G0W0 from r2SCAN, with spin-orbit coupling where it matters, averaged at 300 K, over all directions run on β-VAg3O4 finished: ⟨me*⟩ (G₀W₀) = 0.652 m₀
G0W0 from r2SCAN, with spin-orbit coupling where it matters, averaged at 300 K, over all directions run on CsTeSe3 (P2_1/c, #14) finished: ⟨me*⟩ (G₀W₀) = 0.547 m₀